We ran DFT (PBEsol) on cubic AlRuMnW [F-43m] and found that its formation enthalpy is -0.31 eV/atom.

We ran HSE06 hybrid DFT on rhombohedral PtMnH$_{6}$ [R-3] and found that its formation enthalpy is -0.07 eV/atom.

When orthorhombic ScLaGe$_{2}$ [Amm2] is calculated with MS-B86bl (remark: doubtful: it includes the strain energy of another functional's geometry), the formation enthalpy is -0.79 eV/atom.

We ran DFT-LDA on monoclinic Zn$_{2}$HgCd$_{3}$Se$_{6}$ [Cm] (remark: doubtful: it includes the strain energy of another functional's geometry) and found that its formation enthalpy is -0.49 eV/atom.

We ran r2SCAN meta-GGA on orthorhombic CuW$_{2}$ [Fmmm] and found that its formation enthalpy is 0.29 eV/atom.

When KNbTe2 [P63/mmc] is calculated with BEEF-vdW, the formation enthalpy is -0.62 eV/atom.

When tetragonal NbHfY$_{2}$Si$_{2}$ [P-4m2] is calculated with r2SCAN meta-GGA, the formation enthalpy is -0.70 eV/atom.

We ran vdW-DF-cx on hexagonal AlIrTa [P-62m] (remark: doubtful: it includes the strain energy of another functional's geometry) and found that its formation enthalpy is -0.66 eV/atom.